First-principles data

Calculations on ReSi$_{2}$CN$_{3}$ (space group R3m) with r2SCAN+rVV10 yield a lowest optical vibration at Γ of 135 cm⁻¹ and a highest vibration at Γ, with the longitudinal shift of 1057 cm⁻¹.

With r2SCAN+rVV10, we obtain for Na$_{3}$PO$_{4}$ (space group Pmn2$_{1}$) a lowest optical vibration at Γ of 76 cm⁻¹ and a highest vibration at Γ, with the longitudinal shift of 1098 cm⁻¹.

Calculations on K$_{4}$CdP$_{2}$ (space group R$\bar{3}$m) with r2SCAN+rVV10 yield a lowest optical vibration at Γ of 52 cm⁻¹ and a highest vibration at Γ, with the longitudinal shift of 380 cm⁻¹.

Calculations on DySCl (space group Pmmn) with r2SCAN+D4 yield a lowest optical vibration at Γ of 64 cm⁻¹, a highest vibration at Γ, with the longitudinal shift of 353 cm⁻¹ and a least principal static permittivity of 5.29.

With r2SCAN+rVV10, we obtain for 6H-PbI2 (space group P3m1) a lowest optical vibration at Γ of 13 cm⁻¹, a highest vibration at Γ, with the longitudinal shift of 127 cm⁻¹ and a least principal static permittivity of 5.64.

With r2SCAN+rVV10, we obtain for Tl$_{2}$I$_{3}$Br (space group C2/m) a lowest optical vibration at Γ of 15 cm⁻¹ and a highest vibration at Γ, with the longitudinal shift of 163 cm⁻¹.

With r2SCAN+rVV10, we obtain for SbTeI (space group C2/m) a lowest optical vibration at Γ of 43 cm⁻¹, a highest vibration at Γ, with the longitudinal shift of 179 cm⁻¹ and a mean frequency of the polar vibrations of 49 cm⁻¹.

Calculations on KOCN (space group Ima2) with r2SCAN+rVV10 yield a lowest optical vibration at Γ of 109 cm⁻¹, a highest vibration at Γ, with the longitudinal shift of 2256 cm⁻¹ and a mean frequency of the polar vibrations of 159 cm⁻¹.

With r2SCAN+rVV10, we obtain for NaAlS2 (space group Cc) a lowest optical vibration at Γ of 35 cm⁻¹, a highest vibration at Γ, with the longitudinal shift of 531 cm⁻¹ and a mean frequency of the polar vibrations of 42 cm⁻¹.

With r2SCAN+D4, we obtain for Hf2GeN2I4 (space group Amm2) a lowest optical vibration at Γ of -63 cm⁻¹ and a highest vibration at Γ, with the longitudinal shift of 656 cm⁻¹.

With r2SCAN+D4, we obtain for YBi$_{2}$O$_{3}$Cl$_{3}$ (space group C2/m) a lowest optical vibration at Γ of 76 cm⁻¹, a highest vibration at Γ, with the longitudinal shift of 567 cm⁻¹ and a least principal static permittivity of 10.12.

Calculations on skippenite (Bi$_{2}$TeSe$_{2}$) with r2SCAN+rVV10 yield a lowest optical vibration at Γ of 42 cm⁻¹, a highest vibration at Γ, with the longitudinal shift of 171 cm⁻¹ and a mean frequency of the polar vibrations of 68 cm⁻¹.

With r2SCAN+rVV10, we obtain for La$_{2}$Ni$_{2}$I (space group P6$_{3}$/mmc) a lowest optical vibration at Γ of -38 cm⁻¹ and a highest vibration at Γ, without the longitudinal shift of 219 cm⁻¹.

With r2SCAN+rVV10, we obtain for NaLi$_{3}$N (space group R3m) a lowest optical vibration at Γ of 81 cm⁻¹ and a highest vibration at Γ, without the longitudinal shift of 635 cm⁻¹.

Calculations on ScOI (space group Pmmn) with r2SCAN+D4 yield a lowest optical vibration at Γ of 34 cm⁻¹ and a highest vibration at Γ, with the longitudinal shift of 581 cm⁻¹.

Calculations on Mg(BF$_{4}$)F (space group C2/c) with r2SCAN+rVV10 yield a lowest optical vibration at Γ of 56 cm⁻¹ and a highest vibration at Γ, with the longitudinal shift of 1198 cm⁻¹.

Calculations on Li$_{6}$ZnO$_{4}$ (space group P4$_{2}$/nmc) with r2SCAN+rVV10 yield a lowest optical vibration at Γ of 137 cm⁻¹ and a highest vibration at Γ, with the longitudinal shift of 748 cm⁻¹.

With r2SCAN+rVV10, we obtain for TlScS$_{2}$ (space group P6$_{3}$/mmc) a lowest optical vibration at Γ of 35 cm⁻¹ and a highest vibration at Γ, with the longitudinal shift of 373 cm⁻¹.

With r2SCAN+rVV10, we obtain for Cu3NbSe4 (space group I-42m) a lowest optical vibration at Γ of 48 cm⁻¹ and a highest vibration at Γ, with the longitudinal shift of 308 cm⁻¹.

With r2SCAN+rVV10, we obtain for NaCuZrS3 (space group Cmcm) a lowest optical vibration at Γ of 60 cm⁻¹, a highest vibration at Γ, with the longitudinal shift of 344 cm⁻¹ and a mean frequency of the polar vibrations of 109 cm⁻¹.

With r2SCAN+rVV10, we obtain for Li$_{2}$HgOBr$_{2}$ (space group Cmc2$_{1}$) a lowest optical vibration at Γ of 43 cm⁻¹, a highest vibration at Γ, with the longitudinal shift of 626 cm⁻¹ and a mean frequency of the polar vibrations of 68 cm⁻¹.

With r2SCAN+rVV10, we obtain for Rb$_{2}$CuRhCl$_{6}$ (space group P$\bar{3}$m1) a lowest optical vibration at Γ of 55 cm⁻¹ and a highest vibration at Γ, with the longitudinal shift of 322 cm⁻¹.

With r2SCAN+rVV10, we obtain for SbO(PO$_{4}$) (space group C2/c) a lowest optical vibration at Γ of 58 cm⁻¹ and a highest vibration at Γ, with the longitudinal shift of 1203 cm⁻¹.

Calculations on InZrS$_{2}$ (space group P$\bar{3}$m1) with DFT-r2SCAN yield a lowest optical vibration at Γ of 4 cm⁻¹ and a highest vibration at Γ, without the longitudinal shift of 332 cm⁻¹.